First-principles data

Formula; Space group; System; Theory; Remark; Result
rhombohedral FeCrO3; R3c; temperature: 300; HSE; -; "four-phonon scattering rate normalized to the total rate for heat-carrying phonons at 300 K (BTE at the HSE06 level) 3.7 %; Λ50 at 300 K (phonon BTE, HSE06) 93.8 nm"
ScHf4Ag2B8; P3m1; -; r²SCAN; -; V/N 11.8 Å³/atom
tetragonal Li4FeIr2O8; I4/mmm; -; r²SCAN; -; "density 7.24 g/cm³; cohesive energy 4.50 eV atom⁻¹"
coloradoite (mercury telluride); -; -; r2SCAN+rVV10; -; "energy width of the hyperbolic regime 0.00 eV; chroma √(a*² + b*²) 7; L* colour parameter 68; CIE a* 1; CIELAB b* 7; integrated solar absorptance A_sol of an optically flat surface 64 %"
rhombohedral LiTlGaSbO6; R3; -; r2SCAN+rVV10; -; total magnetic moment per atom 0.00 μB per atom
TiNb2C3; I4/mmm; (001) surface; r²SCAN; -; γ_surf 1.32 J/m2
tetragonal ordered Hf0.75Zr0.25O2; I-42m; -; r²SCAN; -; bulk elastic modulus 197 GPa
tetragonal Sc2CF; P4/mmm; -; r²SCAN; -; V/N 12.4 Å³/atom
Ge4Mo3N9; P63/mmc; -; r2SCAN, for the best-conducting or the mean polarisation; -; lowest plasmon energy (best-conducting or mean polarization) 0.69 eV
cubic CsGe; P-43n; -; r²SCAN; -; formation enthalpy -0.32 eV atom⁻¹
tetragonal Sm3Ni2B2N3; I4/mmm; (001) slab, non-spin-polarized; r²SCAN; -; γ_surf 1.09 J/m2
ScNb4B6P2; P-6m2; spin-orbit: if heavy; anisotropic Eliashberg theory in r2SCAN; -; superconducting transition temperature from anisotropic Eliashberg theory in r2SCAN, including any correction for spin-orbit coupling 0.0 K
hexagonal CaNd3Sc4Te8; P6_3mc; (10-12) slab; r²SCAN; -; γ_surf 0.69 J/m2
cubic ScZn3; Pm-3m; -; r²SCAN; -; total magnetic moment per atom 0.00 μB per atom
rhombohedral Ga3VO7; R3m; -; r²SCAN; -; "density 4.73 g/cm³; ΔE vs. competing phases 22 meV atom⁻¹; cohesive energy 5.21 eV atom⁻¹"
Ca2V2O7; P-1; (100) surface; r²SCAN; -; γ_surf 0.53 J/m2
triclinic Ba5Ni6O12; P1; -; r2SCAN+U; -; V/N 16.4 Å³/atom
La2GaN3; C2/c; -; r²SCAN; -; total magnetic moment per atom 0.00 μB per atom
InSiAsO6; P312; temperature: 300; HSE; -; BTE-predicted c-direction phonon thermal conductivity κph at 300 K in HSE06 16.16 W m-1 K-1
TlSb2O6; P-31m; -; r2SCAN+rVV10; -; "density 7.21 g/cm³; ΔE vs. competing phases 38 meV atom⁻¹; cohesive energy 4.18 eV atom⁻¹; density of states at the Fermi energy 0.27 per eV per atom"
hexagonal Al3BC; P6_3/mmc; -; HSE; -; total magnetic moment per atom 0.00 μB per atom
trigonal KSrHg2Sb2; P-3m1; -; r²SCAN; -; total magnetic moment per atom 0.00 μB per atom
trigonal BaCu2GeSe4; P3_121; -; r2SCAN+rVV10; -; total magnetic moment per atom 0.00 μB per atom
rhombohedral Zn6Mn5Ge3N14; R3; -; r²SCAN; -; total magnetic moment per atom 0.61 μB per atom
Cs2RbVTe4; Pnma; -; HSE; -; calculated band gap Eg 1.71 eV
rhombohedral LiDy2NbO6; R3; (01-15) slab; r²SCAN; may be polar; γ_surf 1.48 J/m2
Ti2Fe2Ir2ZnSi; P4mm; -; r²SCAN; -; V/N 12.7 Å³/atom
rhombohedral zinc orthovanadate; R-3m; (01-12) slab; r²SCAN; -; γ_surf 0.85 J/m2
Ba5P4; Cmce; -; r2SCAN+rVV10; -; total magnetic moment per atom 0.00 μB per atom
rhombohedral ZnNi3O2(SeO3)2; R-3m; -; r2SCAN+U; -; total magnetic moment per atom 0.00 μB per atom
orthorhombic Cs2AgNiO4; Amm2; temperature: 300; Boltzmann equation in the hybrid HSE06; -; "mean relative phonon linewidth at 300 K (BTE, HSE06) 5.11 %; coherence fraction κC/κL at 300 K (HSE06, BTE) 9.15 %"
LiFe2CrRh2O8; P43212; -; r2SCAN+U; -; V/N 10.4 Å³/atom